Computed values

Crystal, Space group, System, Method, Remark, Result
methylated amorphous SiO2 with 2.8 Si-CH3/nm² and 1.4 OH/nm² (model of SiOCH), -, "reaction Si(OH)(OtBu)3 → C12H27O4Si* + H* (by O-H scission, opening one of the surface's Si-O bonds; Si(OH)(OtBu)3 = tris(tert-butoxy)(hydroxy)silane), 1.45 nm² cell", rev-vdW-DF2//r²SCAN+rVV10, r2SCAN+rVV10 missed its lab check on barriers; a lower path may exist; one patch of a glass that a learned potential made; the slab may have a lower form, activation barrier relative to the adsorbed state 1.46 eV; saddle-point energy relative to the isolated reactants 0.47 eV
"Ga-substituted Al0.67Sc0.33N in the layered hexagonal phase, kept flat, with Ga at 8.33% cation-site occupancy", -, "clamped to the wurtzite phase's (0001) plane at +1% biaxial strain, one quasi-random Al28Sc16Ga4N48 cell", HSE06 on r²SCAN+rVV10 geometries, not checked against measurements, energy relative to the wurtzite film 184.5 meV per formula unit
"NH2/H-terminated AlN(10-10) (one NH2 on each surface Al, one H on each surface N)", -, "band of the C-H stretch of CH2 bonded to C and N (the highest in wavenumber of 3 such; one mode per cell) at the reacting site after the step N-H* + Hf(NEtMe)4 → N-Hf(NEtMe)3* + HNEtMe, 0.9 nm² cell", DFT (PBEsol), the product may have lower forms, average length of the bonds undergoing the stretching vibration 1.108 angstrom
"single Ru atom on S-deficient freestanding monolayer GaS, one S atom removed from the top surface", -, "where it lands from above, in a periodic sheet of 63 atoms", HSE06+rVV10 on r²SCAN+rVV10 geometries, -, "absolute HOMO level on the vacuum scale, atom side -6.33 eV; ε_LUMO relative to E_vac on the atom's side -3.96 eV"
Al, Fm-3m, "Zr migration by the vacancy mechanism, path: the lowest for long-range travel, on Al's site, paired with a vacancy of Al", DFT (PBEsol), -, activation energy for migration 1.32 eV
bare W(110), -, "reaction Mo(MeCp)(CO)2(NO) → Mo(MeCp)(CO)(NO)* + CO* (Mo(MeCp)(CO)2(NO) = dicarbonyl(methylcyclopentadienyl)(nitrosyl)molybdenum) at a full inhibitor layer of acetic acid (bound by AcOH → C2H3O2* + ½ H2; 7.4 per nm²), less one molecule per cell,, 1.48 nm² cell, gas at 10 Pa", transition-state theory on optB88-vdW//r²SCAN+rVV10, "not checked against measurements; from a constrained structure, not a true saddle; other bonds change too; the inhibitors move aside, over an unknown barrier; the top may be a constrained point on the way into the layer; with estimated vibrations", log10 of the rate constant from the adsorbed state in s⁻¹ at 250 °C -17.5
gas-phase dissociation Hf(SiMe3)Cl3⁺ → HfCl3⁺ + SiMe3, -, -, ωB97M-V//ωB97X-D3(BJ), not checked against measurements, 0 K dissociation energy 2.55 eV
AlAs (aluminum arsenide), "F-43m, no. 216", "in tension along [110], other stresses relaxed", DFT (r2SCAN), -, minimum eigenvalue of the acoustic tensor at 22.5% tensile strain 6.3 GPa